| Compound | Space group | Functional | Unit-cell parameter a [Å] | Length of lattice vector c [Å] | Calculated density [g/cm^3] | ⟨dNN⟩ [Å] |
|---|---|---|---|---|---|---|
| Ge5SSe2Te2 | R3m | PBEsol | 3.992 | 49.95 | 5.840 | 2.714 |